Simulation summary

hydroxylated α-Al2O3(0001), with 15.3 bridging OH per nm², B atom (bonded to 3 Br, and to O of the surface) of intact adsorbed BBr3, coverage 0.73 per nm² by r²SCAN+rVV10 (remark: a bond of the surface opens) -> shortest bond length B-Br 2.05 Å, longest bond length B-Br 2.07 Å, bond length B-O (to the surface) 1.45 Å, height above the adsorbate-free surface's top heavy atom 2.0 Å